At the r2SCAN meta-GGA level, Mo diffusion by exchange with a vacancy in nickel monosilicide (Pnma) (on Ni's site, paired with a vacancy of Ni, axes b < a < c) shows a Bader charge of Mo (in the lowest state) of 0.15 e, a magnetic moment of Mo (in the lowest state) of 0.0 μB, a relaxation volume (in the lowest state) of 2.4 Å³, a shortest Mo-Si distance (in the lowest state) of 2.36 Å and a shortest Mo-Ni distance (in the lowest state) of 2.66 Å. According to transition-state theory on rev-vdW-DF2//r²SCAN+rVV10, the reaction Mo(PhEt)2 → Mo(PhEt)* + PhEt* (Mo(PhEt)2 = bis(ethylbenzene)molybdenum) at a full inhibitor layer of butylphosphonic acid (bound by BuPO3H2 → PC4H10O3* + ½ H2; 5.6 per nm²) on pristine TiN(100) (1.78 nm² cell, gas at 10 Pa) (remark: not checked against measurements; a surface atom is drawn up, over an unknown barrier; from a constrained structure, not a true saddle; its electronic state is in doubt; the final products' energy is unknown; the inhibitors move aside, over an unknown barrier; with estimated vibrations) has a log10 of the net rate per site in s⁻¹, ignoring competing reactions (150 °C) of -131.0, a log10 of the net rate per site in s⁻¹, ignoring competing reactions (250 °C) of -106.3 and a log10 of the net rate per site in s⁻¹, ignoring competing reactions (350 °C) of -89.5.